First-principles data

We ran r2SCAN meta-GGA on HfB₂ in P6/mmm (AlB₂ structure, under uniaxial tensile stress along [21̄1̄0]) and found that its Young's modulus (at small strain) is 586 GPa.

We ran DFT (PBEsol) on Ni in Fm-3m (in tension along [100], other stresses relaxed) and found that its Young's modulus (at small strain) is 187 GPa.